Relaxed structures from a DFT study of the etch step *WOCl2 + *Cl → WOCl3(g) (the W is an adatom, and takes Cl from the terrace) on W(110) with 5.3 Cl per nm² on its terrace

They can include metastable forms and reference structures, such as a clean host or a free molecule. Learned potentials proposed many of the starting structures, and made any amorphous part.

A slab (Cl5W64), relaxed in r2SCAN+rVV10 with the first 32 atoms held:
69
Lattice="10.9511 0 0 -3.6504 10.3248 0 0 0 22.5" pbc="T T F"
W 0.913 1.291 6
W 3.65 1.291 6
W 6.388 1.291 6
W 9.126 1.291 6
W 0 3.872 6
W 2.738 3.872 6
W 5.475 3.872 6
W 8.213 3.872 6
W -0.913 6.453 6
W 1.825 6.453 6
W 4.563 6.453 6
W 7.301 6.453 6
W -1.825 9.034 6
W 0.913 9.034 6
W 3.65 9.034 6
W 6.388 9.034 6
W 0 0 8.235
W 2.738 0 8.235
W 5.476 0 8.235
W 8.213 0 8.235
W -0.913 2.581 8.235
W 1.825 2.581 8.235
W 4.563 2.581 8.235
W 7.301 2.581 8.235
W -1.825 5.162 8.235
W 0.913 5.162 8.235
W 3.65 5.162 8.235
W 6.388 5.162 8.235
W -2.738 7.744 8.235
W 0 7.744 8.235
W 2.738 7.744 8.235
W 5.475 7.744 8.235
W 0.904 1.297 10.493
W 3.656 1.285 10.495
W 6.395 1.287 10.482
W 9.122 1.293 10.486
W -0.004 3.875 10.485
W 2.734 3.867 10.474
W 5.477 3.865 10.474
W 8.228 3.862 10.456
W -0.906 6.448 10.481
W 1.82 6.468 10.466
W 4.561 6.454 10.46
W 7.308 6.454 10.474
W -1.818 9.03 10.495
W 0.914 9.033 10.5
W 3.635 9.034 10.466
W 6.391 9.039 10.474
W 7.292 2.615 12.642
W 0.948 5.165 12.646
W 3.673 5.164 12.617
W 6.375 5.172 12.603
W 9.091 5.159 12.642
W 2.774 7.718 12.617
W 5.481 7.722 12.617
W 4.572 10.291 12.646
W 2.674 0.045 12.656
W 1.898 2.542 12.664
W 4.52 2.642 12.664
W 9.973 2.627 12.724
W 0.037 7.661 12.703
W 8.142 7.764 12.664
W -3.589 10.269 12.664
W 1.915 10.317 12.704
Cl 0.305 9.462 14.545
Cl 9.665 0.792 14.568
Cl 5.849 1.862 14.611
Cl 0.649 3.53 14.568
Cl -1.632 6.771 14.611
